Computed values

r2SCAN+rVV10 on rescaled rev-vdW-DF2 geometries run on single Ir dopant replacing a host atom 4.0 Å under the Rh(110) surface (remark: the same calculation in rev-vdW-DF2 missed its lab check on pure metals) finished: substitution energy (Ir taken from solid Ir, Rh returned to solid Rh) = -0.07 eV, segregation energy (from the like site 5.2 Å deep, negative if this site is favored) = -0.01 eV
BEEF-vdW on rescaled rev-vdW-DF2 geometries run on Ru_Mo in MoSi2(110) (tetragonal, Mo/Si termination, site depth 2.3 Å) (remark: the same calculation in rev-vdW-DF2 missed its lab check on pure metals) finished: substitution energy (Ru taken from solid Ru, Mo returned to solid Mo) = 0.15 eV, segregation energy (from the like site 4.6 Å deep, negative if this site is favored) = -0.22 eV
PBEsol on r2SCAN geometries run on Bi substituting for Ru in amorphous Ru80P20, site average (remark: not checked against measurements; a learned potential made the glass) finished: substitution energy (against bulk Bi and bulk Ru) = 1.45 eV
PBEsol on r2SCAN geometries run on La substituting for Pd in amorphous Pd80Si20, site average (remark: not checked against measurements; a learned potential made the glass) finished: substitution energy (against bulk La and bulk Pd) = -0.95 eV
r2SCAN meta-GGA run on Bi substituting for Ta in amorphous Ta40W35Si25, site average (remark: not checked against measurements; a learned potential made the glass; only 2 sites gave a value) finished: substitution energy (against bulk Bi and bulk Ta) = 3.62 eV
r2SCAN meta-GGA run on Y substituting for Zr in amorphous Ru50Zr50, site average (remark: not checked against measurements; a learned potential made the glass; only 1 site gave a value) finished: substitution energy (against bulk Y and bulk Zr) = 0.57 eV
r2SCAN meta-GGA run on Y substituting for Ni in amorphous Ni50Zr50, site average (remark: not checked against measurements; a learned potential made the glass; only 2 sites gave a value) finished: substitution energy (against bulk Y and bulk Ni) = 2.41 eV
BEEF-vdW on rescaled rev-vdW-DF2 geometries run on Ir-substituted Al3Ti(110) (Al-terminated, one Al → Ir, site depth 1.1 Å) (remark: the same calculation in rev-vdW-DF2 missed its lab check on pure metals) finished: substitution energy (Ir taken from solid Ir, Al returned to solid Al) = -0.54 eV, segregation energy (from the like site 4.0 Å deep, negative if this site is favored) = -0.89 eV
BEEF-vdW on rescaled rev-vdW-DF2 geometries run on Ag in place of one Si atom 0.5 Å below the Si/Ti-terminated C54-TiSi2(131) surface, axes a < b < c (remark: the same calculation in rev-vdW-DF2 missed its lab check on pure metals) finished: substitution energy (Ag taken from solid Ag, Si returned to solid Si) = 0.91 eV, segregation energy (from the like site 4.6 Å deep, negative if this site is favored) = -1.56 eV
r2SCAN meta-GGA run on Nb substituting for Ni in amorphous Ni50Ta50, site average (remark: not checked against measurements; a learned potential made the glass; only 2 sites gave a value) finished: substitution energy (against bulk Nb and bulk Ni) = 1.13 eV
r2SCAN+rVV10 on rescaled rev-vdW-DF2 geometries run on Cu_Ti defect 3.8 Å beneath the Si/Ti-terminated (0001) surface of Ti5Si3 (remark: the same calculation in rev-vdW-DF2 missed its lab check on pure metals; the slab may have a lower magnetic state) finished: substitution energy (Cu taken from solid Cu, Ti returned to solid Ti) = 1.57 eV
BEEF-vdW on rescaled rev-vdW-DF2 geometries run on Hf_Ru defect 2.1 Å beneath the Al/Ru-terminated (110) surface of RuAl (remark: the same calculation in rev-vdW-DF2 missed its lab check on pure metals) finished: substitution energy (Hf taken from solid Hf, Ru returned to solid Ru) = -0.60 eV, segregation energy (from the like site 4.2 Å deep, negative if this site is favored) = -0.85 eV
RPBE on rescaled rev-vdW-DF2 geometries run on substitutional Sn replacing one N atom at a depth of 4.3 Å beneath the TiN(100) surface (remark: the same calculation in rev-vdW-DF2 missed its lab check on pure metals) finished: substitution energy (Sn taken from solid α-Sn, N returned to gaseous NH3 minus 3/2 H2) = 10.14 eV
RPBE on r2SCAN geometries run on Pt substituting for Ti in amorphous Ti35Al15N50, site average (remark: not checked against measurements; a learned potential made the glass) finished: substitution energy (against bulk Pt and bulk Ti) = 2.90 eV
rev-vdW-DF2 run on H_Ti defect 0.8 Å beneath the Si/Ti-terminated (210) surface of TiSi, axes b < c < a, H sits at the side of the vacancy, whose formation is included (remark: this method missed its lab check on pure metals) finished: substitution energy (H taken from gaseous ½ H2, Ti returned to solid Ti) = 2.61 eV, segregation energy (from the like site 5.1 Å deep, negative if this site is favored) = -0.58 eV
RPBE on r2SCAN geometries run on Zn substituting for Zr in amorphous Cu50Zr50, site average (remark: not checked against measurements; a learned potential made the glass; only 1 site gave a value) finished: substitution energy (against bulk Zn and bulk Zr) = 0.10 eV
rev-vdW-DF2 run on Br on one N site 4.8 Å below the N-terminated ε-TaN(10-11) surface (remark: this method missed its lab check on pure metals) finished: substitution energy (Br taken from gaseous HBr minus ½ H2, N returned to gaseous NH3 minus 3/2 H2) = 7.56 eV
rev-vdW-DF2 run on Ru(0001) with one top-layer Ru atom replaced by Ir (remark: this method missed its lab check on pure metals) finished: substitution energy (Ir taken from solid Ir, Ru returned to solid Ru) = -0.34 eV, segregation energy (from the like site 4.2 Å deep, negative if this site is favored) = -0.10 eV
PBEsol on r2SCAN geometries run on Pt substituting for Ru in amorphous Ru50Ti50, site average (remark: not checked against measurements; a learned potential made the glass) finished: substitution energy (against bulk Pt and bulk Ru) = -0.89 eV
BEEF-vdW on rescaled rev-vdW-DF2 geometries run on In in place of one Zr atom 4.3 Å below the Si-terminated ZrSi2(021) surface, axes c < a < b (remark: the same calculation in rev-vdW-DF2 missed its lab check on pure metals) finished: substitution energy (In taken from gaseous InH3 minus 3/2 H2, Zr returned to solid Zr) = 3.07 eV
BEEF-vdW on rescaled rev-vdW-DF2 geometries run on Al-terminated NiAl(100) with one Al atom in the surface plane replaced by Ir (remark: the same calculation in rev-vdW-DF2 missed its lab check on pure metals; the clean slab may be magnetic) finished: substitution energy (Ir taken from solid Ir, Al returned to solid Al) = -0.04 eV
BEEF-vdW on rescaled rev-vdW-DF2 geometries run on single Hf-for-Ni substitution 5.0 Å under the mixed Ni–Si termination of NiSi(010), axis convention b < a < c (remark: the same calculation in rev-vdW-DF2 missed its lab check on pure metals) finished: substitution energy (Hf taken from solid Hf, Ni returned to ferromagnetic solid Ni) = 2.07 eV
r2SCAN meta-GGA run on Bi substituting for Ta in amorphous Ru50Ta50, site average (remark: not checked against measurements; a learned potential made the glass; only 2 sites gave a value) finished: substitution energy (against bulk Bi and bulk Ta) = 1.93 eV
PBEsol on r2SCAN geometries run on Pd on Ta's site in amorphous Ta75Si25, mean over sites (remark: not checked against measurements; a learned potential made the glass) finished: substitution energy (against bulk Pd and bulk Ta) = -0.51 eV
PBEsol on r2SCAN geometries run on Si substituting for Nb in amorphous NbN, site average (remark: not checked against measurements; a learned potential made the glass) finished: substitution energy (against bulk Si and bulk Nb) = 1.96 eV
r2SCAN meta-GGA run on Sb substituting for Ni in amorphous Ni50Zr50, site average (remark: not checked against measurements; a learned potential made the glass; only 2 sites gave a value) finished: substitution energy (against bulk Sb and bulk Ni) = -0.26 eV
BEEF-vdW on rescaled rev-vdW-DF2 geometries run on one Ir atom replacing one Al atom 4.7 Å under the Al-terminated (001) face of theta-phase CuAl2 (remark: the same calculation in rev-vdW-DF2 missed its lab check on pure metals) finished: substitution energy (Ir taken from solid Ir, Al returned to solid Al) = -0.64 eV
RPBE on r2SCAN geometries run on V at an Ta site in a-Ta50Si20N30, site average (remark: not checked against measurements; a learned potential made the glass) finished: substitution energy (against bulk V and bulk Ta) = 0.08 eV
rev-vdW-DF2 run on Sc_Si defect 4.4 Å beneath the Co/Si-terminated (100) surface of CoSi (remark: this method missed its lab check on pure metals; the clean slab may be magnetic) finished: substitution energy (Sc taken from solid Sc, Si returned to solid Si) = 0.77 eV
r2SCAN+rVV10 on rescaled rev-vdW-DF2 geometries run on H in place of one Si atom 4.2 Å below the Si-terminated MnP-type RhSi(011) surface, axes b < a < c, H sits at the side of the vacancy, whose formation is included (remark: the same calculation in rev-vdW-DF2 missed its lab check on pure metals) finished: substitution energy (H taken from gaseous ½ H2, Si returned to solid Si) = 2.62 eV
PBEsol on r2SCAN geometries run on Ta substituting for Nb in amorphous NbN, site average (remark: not checked against measurements; a learned potential made the glass) finished: substitution energy (against bulk Ta and bulk Nb) = 0.07 eV
RPBE on r2SCAN geometries run on Hf substituting for W in amorphous W4N, site average (remark: not checked against measurements; a learned potential made the glass) finished: substitution energy (against bulk Hf and bulk W) = -0.28 eV